Calculated properties

According to r2SCAN+rVV10, the etch step (*O)(*Si)(*SiH)SiF + HF(g) + H2O(g) → (*Si)(*SiH)SiF2···*OH + H2O(g) (HF adding across the Si-O back bond, with H2O as the proton's relay; O inserted in one of its back bonds) on dimerized Si(100)-(2×1) with one terminal Si-H bond per dimer atom (1.18 nm² slab model) has a length of the newly formed Si–F bond in the product of 1.67 angstrom and a length of the newly formed O–H bond in the product of 0.98 angstrom.

At the r2SCAN+rVV10 level, the etch step (*O)3SiF + HF(g) → (*O)2SiF2 + *OH (HF breaking the Si-O back bond, with a neighbouring group of the surface as the proton's relay) on amorphous SiO2 with 4.1 OH per nm² (at a site where one Si atom starts bonded to F at 1.58, O at 1.60, O at 1.61, O at 1.63 Å, 1.45 nm² cell) (remark: one patch of a glass that a learned potential made; one site of one small amorphous model; the reference surface relaxed to a lower form; the surface is metastable, as it has a lower form) shows a length of the newly formed Si-F bond in the product of 1.58 angstrom, a length of the new O-H bond in the product (shorter of two) of 0.96 Å and a length of the new O-H bond in the product (longer of two) of 0.97 Å.

According to r2SCAN+rVV10, the etch step (*N)2(*NH)Si(OH) + HF(g) → (*N)(*NH)SiF(OH) + *NH (HF breaking the Si-N back bond (to *N)) on β-Si3N4(0001) (NH2: 6.0 nm⁻², NH: 6.0 nm⁻²) (1.50 nm² slab model) has a length of the newly formed Si–F bond in the product of 1.61 angstrom and a length of the newly formed N–H bond in the product of 1.02 angstrom.

At the r2SCAN+rVV10 level, the etch step (*C)3SiH + HF(g) + HF(g) → (*C)3SiF + HF(g) + H2(g) (HF replacing H, with a second HF as the proton's relay) on 4H-SiC(0001) slab whose top-layer Si atoms are each capped with a single H (0.98 nm² slab model) (remark: on the hexagonally stacked one of this polytype's two terraces) shows a length of the newly formed Si–F bond in the product of 1.61 angstrom.

At the r2SCAN+rVV10 level, the etch step (*Ge)(*GeH)(*Si)SiF + HF(g) + H2O(g) → (*Ge)(*GeH)SiF2 + *SiH + H2O(g) (HF breaking the Si-Si back bond, with H2O as the proton's relay) on Si0.5Ge0.5(100)-(2×1), with one H on each dimer atom (at the Si that starts bonded to F at 1.61, Si at 2.36, Ge at 2.40 and Ge at 2.46 Å, whose 2.36 Å bond breaks, 1.22 nm² cell) (remark: one random arrangement of the alloy) shows a length of the newly formed Si–F bond in the product of 1.60 angstrom and a length of the newly formed Si–H bond in the product of 1.49 angstrom.